Simulation summary

AgInS₂ (110) (I-42d)/KH (110) (Fm-3m) heterointerface by r²SCAN+rVV10 with HSE06 band edges → valence offset (film less substrate) 1.44 eV, conduction offset (film less substrate) -1.62 eV
film of Fe₃Al₂Si₃ (001) (P-1) on SnTe (110) (Fm-3m) by r²SCAN+rVV10 → work of separation 1.80 J/m², shortest distance across 2.59 Å, interface dipole -0.08 eV
Cu₂CdGeTe₄ (110) (I-42m) contacted by SiTe₂ (10-10) (P-3m1) by r²SCAN+rVV10 with HSE06 band edges (remark: this method failed a lab check: a barrier's change between two metals on one substrate) → electron barrier 0.41 eV, hole barrier 0.11 eV
Pd (111)/Na₂O (111) by r²SCAN+rVV10 with HSE06 band edges → electron barrier 2.54 eV
PtSe₂/SnSb₂Te₄ vdW heterojunction by HSE06 with r²SCAN's spin-orbit shift → calculated lower sheet's gap 0.585 eV, calculated upper sheet's gap 1.741 eV
film of KLuS₂ (10-14) (R-3m) on Pb₂ZrTiO₆ (110) (I4mm) [perovskite (100)] by r²SCAN+rVV10 → work of separation 1.55 J/m², shortest distance across 2.31 Å, interface dipole 0.38 eV
Pm-3m VRh3(100) on P2/c GdTaO4(001) by r²SCAN+rVV10 (remark: this method failed a lab check: work of separation) → work of separation 2.58 J/m²
GaAs0.3125P0.6875/GaAs on GaAs(001) by HSE06 + SOC → electron barrier from the first layer into the second -0.175 eV, hole barrier from the first layer into the second -0.178 eV, calculated first layer's gap 1.656 eV, calculated second layer's gap 1.304 eV
Amm2 BaTiO3(100) on P-4m2 AlInAs2(100) [zincblende (110)] by r²SCAN+rVV10 → work of separation 0.87 J/m², shortest distance across 1.84 Å, interface dipole -0.81 eV
film of SrMg (110) (Pm-3m) on Nb₃Au (110) (Pm-3n) by r²SCAN+rVV10 → work of separation 2.27 J/m², shortest distance across 2.95 Å, contact potential -1.29 eV
film of V₃Sb (100) (Pm-3n) on ScN (100) (Fm-3m) by r²SCAN+rVV10 (remark: this method failed a lab check: work of separation) → work of separation 2.09 J/m²
C2/c Nb2O5(100) on P63mc MoN(11-20) by r²SCAN+rVV10 (remark: an idealized interface; this method failed its lab check) → inverse interface capacitance with frozen ions -2.7 m²/F, added equivalent oxide thickness with frozen ions -0.9 Å
Ag(001) on La2SiO5(100) (X1 oxyorthosilicate structure) by r²SCAN+rVV10 with HSE06 band edges → electron barrier 2.84 eV
film of AlInP₂ (112) (P-4m2) [zincblende (110)] on La₂O₃ (110) (Ia-3) by r²SCAN+rVV10 → work of separation 1.65 J/m², shortest distance across 1.77 Å, interface dipole 3.00 eV
PbS (100) (Fm-3m)/CdSnAs₂ (100) (I-42d) heterointerface by r²SCAN+rVV10 with HSE06 band edges → valence offset (film less substrate) 0.72 eV
AlAs0.6875Sb0.3125/Zn0.4375Mg0.5625Se on InP(110) by HSE06 + SOC → hole barrier from the first layer into the second 1.513 eV, calculated first layer's gap 1.586 eV, calculated second layer's gap 2.787 eV
ErAu on α-Ga2O3(0001) by r2SCAN meta-GGA → interface energy -4.68 J/m²
film of AlGaAs₂ (100) (P-4m2) [zincblende (110)] on BaMg₂Bi₂ (10-11) (P-3m1) by r²SCAN+rVV10 → work of separation 0.61 J/m², shortest distance across 2.58 Å, interface dipole 1.11 eV
TiSi(101) film on Si(001) substrate, Sc on the Ti site at the interface, 1.69×10¹⁴ per cm² by r2SCAN meta-GGA (remark: an idealized interface; this method failed its lab check) → electron barrier 0.44 eV, hole barrier 0.34 eV
film of VRh₃ on F-terminated diamond (110) by r2SCAN meta-GGA → interface energy -2.29 J/m²
GaN with an a-B₀.₆Nd₀.₄O₁.₅ overlayer by dielectric-dependent PBE0 (remark: a learned potential made the glass; 4f levels left out) → calculated insulator gap 7.136 eV
film of Hf₃Ge (110) (P4₂/n) on WS₂ (0001) (P6₃/mmc) by r²SCAN+rVV10 → shortest distance across 2.43 Å, interface dipole -0.63 eV
Ni(111) on B-ended HfB2(0001) (aluminium diboride structure) by r²SCAN+rVV10 → spacing 1.72 Å
InAs (110) (F-43m)/ZnSnAs₂ (110) (I-42d) heterointerface by r²SCAN+rVV10 with dielectric-dependent hybrid r²SCAN band edges (remark: not checked against measurements) → valence offset (film less substrate) -0.03 eV, conduction offset (film less substrate) -0.37 eV
P-3m1 PdTe2(0001) on Fdd2 TiP2S6(110) by r²SCAN+rVV10 with HSE06 band edges (remark: this method failed a lab check: a barrier's change between two metals on one substrate) → electron barrier 0.60 eV, hole barrier 1.73 eV
film of Zr₃GeO₈ (101) (I-42m) on Au (111) (Fm-3m) by r²SCAN+rVV10 (remark: this method missed its lab check) → electronic permittivity of the film along the normal 4.86
MgO (100) (Fm-3m) contacted by Ir (100) (Fm-3m) by r²SCAN+rVV10 with HSE06 band edges (remark: this method failed a lab check: a barrier's change between two metals on one substrate) → electron barrier 3.97 eV, hole barrier 2.72 eV
CdSnP₂ (101) (I-42d)/ZnSnAs₂ (101) (I-42d) heterointerface, lattice match 3 by r²SCAN+rVV10 with HSE06 band edges (remark: not checked against measurements) → valence offset (film less substrate) -0.45 eV, conduction offset (film less substrate) 0.10 eV
In₀.₆₈₇₅Al₀.₃₁₂₅As₀.₇₅Sb₀.₂₅/In₀.₉₃₇₅Ga₀.₀₆₂₅As₀.₈₁₂₅Sb₀.₁₈₇₅, pseudomorphic on GaSb(001) by HSE06 + SOC → electron barrier from the first layer into the second -0.392 eV, hole barrier from the first layer into the second -0.066 eV, calculated first layer's gap 0.605 eV, calculated second layer's gap 0.147 eV
PbFI/WTe₂ vdW heterojunction by r²SCAN+rVV10 with HSE06 band edges → electron barrier from the lower sheet into the upper -0.644 eV
film of ZrNi₃ (0001) (P6₃/mmc) on InSb (111)A (F-43m) by r²SCAN+rVV10 → shortest distance across 2.41 Å, interface dipole 0.55 eV
Pn-3m Cu2O(111) on Pmc21 ScAlN2(100) [wurtzite (11-20)] by r²SCAN+rVV10 with HSE06 band edges → valence offset (film less substrate) 1.02 eV, conduction offset (film less substrate) -1.24 eV